Simulation summary

DFT-HSE06 predicts that the (11-20) surface of Ba2MgAu (space group R3m) (9.5 Å film) has a calculated bandgap energy of 0.00 eV.

DFT-HSE06 predicts that Cd<sub>2</sub>Zn<sub>3</sub>S<sub>5</sub> (space group Cm) has a calculated bandgap energy of 2.63 eV.